Computed values

amorphous InGaZnO4 of low density (5.24 g/cm³), O atom (neighbours Ga at 1.83 Å (which has 4 O), Ga at 1.85 Å (4 O), Zn at 1.94 Å (4 O)), defect-free, quenched sample 6 by HSE06 ΔSCF on r²SCAN geometries (remark: not checked against measurements; a learned potential made the glass) -> O 1s chemical shift in binding energy, referenced to the average of all O sites in the defect-free film 0.20 eV
α-cristobalite SiO2(101) surface with 4.9 single silanol groups per nm², O atom (in C6H20HfN3O3Zr; bonded to H and Hf; accepting an H bond from O) of the adsorbed product of the step Hf-O-H* + Zr(NMe2)4 → Hf-O-Zr(NMe2)3* + HNMe2 (earlier: HfCl4 binds at O-H and loses Cl as HCl, then H2O replaces the grafted group's Cl with OH, releasing HCl (three times)), coverage = 0.61/nm2 by r²SCAN ΔSCF on r²SCAN+rVV10 geometries (remark: not checked against measurements; the product may have lower forms) -> O 1s BE shift from O with 2 bonded H neighbors in H2O vapor -1.97 eV, O 1s initial-state shift vs. O bound to 2 H in H2O(g) 0.61 eV, screening contribution to the O 1s binding energy shift with respect to O bound to 2 H atoms in gaseous H2O -2.58 eV
monoclinic hafnium(IV) oxide, defect pair of the N interstitial and a Sn-for-Hf substitution, charge -3, on the O site with 3 Hf at 2.04 to 2.14 Å, atom: O with 2 Hf at 2.03 Å, 1 Sn at 2.04 Å, 1 O at 2.41 Å and 1 N at 2.45 Å, 2.0 Å from the defect by PBEsol ΔSCF on r²SCAN geometries (remark: such values missed their lab check) -> O 1s core-level shift relative to the same site in the perfect crystal -0.76 eV, O 1s core-level shift with respect to the site-averaged pristine bulk value -0.99 eV
Si(100)-(2×1) with every dimer capped by one OH and one H, the OH groups aligned on one side of the row, O atom (in C2H4O; bonded to C, and to Si of the surface) of reacted MeCHO (inserted into a surface Si-Si bond), coverage = 0.85/nm2 by PBEsol ΔSCF on r²SCAN+rVV10 geometries (remark: not checked against measurements; other products may be lower) -> core-level O 1s binding-energy shift (relative to O bonded to C in gaseous MeCHO) -2.38 eV
cassiterite (tin(IV) oxide), defect pair of a Ta-for-Sn substitution and an Al-for-Sn substitution, charge 0, atom: O with 1 Ta at 1.95 Å, 1 Al at 2.08 Å and 1 Sn at 2.10 Å, 1.9 Å from the defect by HSE06 ΔSCF on r²SCAN geometries (remark: such values missed their lab check) -> O 1s core-level shift relative to the perfect crystal 0.05 eV
Al2O3 on cation-terminated In0.5Ga0.5As(001), O atom (bonded to 4 Al at 1.81 to 1.99 Å; 3.9 Å from the defect's centre; 3.2 Å into the amorphous Al2O3 from the interface) at an O vacancy (charge +2; 5.8 Å into the amorphous Al2O3 from the interface) in a stack by PBEsol ΔSCF on HSE06 geometries (remark: atoms' shifts narrowly missed their lab check; one small model of the interface; the alloy is an ordered stand-in; atoms move off their sites) -> O 1s BE shift vs. the same atom without the defect 1.34 eV, initial-state part of the defect-induced O 1s BE shift (same atom, with vs. without the defect) 1.37 eV, final-state component of the O 1s CLS vs. the same atom in the defect-free cell -0.03 eV
non-crystalline In-Ga oxide of metal composition In:Ga = 1:2, hydroxyl's O at interstitial H (charge +1) by r²SCAN ΔSCF (remark: a learned potential made the glass; without the cell's charged background, about 0.2 eV higher per unit of positive charge; some sites include a lasting rearrangement of the glass) -> mean shift in O 1s core-electron binding energy (ΔCEBE) across 8 sites, measured from the oxygen average in the defect-free film 1.05 eV, XPS binding-energy shift of O 1s from the oxygen average in the defect-free film (lowest value among 8 sites) 0.61 eV, shift in O 1s core-electron binding energy (ΔCEBE) from the O average of the film without defects, maximum of 8 sites 1.61 eV
adsorbate-free Cu(111), O atom (bonded to S, and to Cu of the surface) of intact adsorbed SO2, coverage = 1.14/nm2 by PBEsol ΔSCF on r²SCAN+rVV10 geometries (remark: not checked against measurements) -> O 1s binding energy shift relative to O bonded to S in gas-phase SO2 (work function of the adsorbate-free surface added) -4.65 eV